DFT results

crystal	space group	system	method	specific surface energy [J m⁻²]
L21 AlCrFe₂ (111)	-	-	r2SCAN meta-GGA	2.71
Hf3N	P6322	(10-10) surface	r2SCAN meta-GGA	2.31